Computed values

* encounter complex of Mo(C6H6)(CO)2 and HCl en route to the oxidative-addition product MoH(C6H6)Cl(CO)2 in the gas phase, S = 0: ωB97X-D3(BJ) scissile Cl–H bond distance 1.28 angstrom, chlorine-hydrogen bond order from Mayer analysis for the bond that the reaction breaks 0.94, Mo-Cl bond distance (bond that forms during the reaction) 2.58 angstrom, Mayer bond order of the Mo–Cl bond formed in the reaction 0.37, Mo-H bond distance (bond that forms during the reaction) 3.17 angstrom, Mayer bond order of the Mo–H bond formed in the reaction 0.00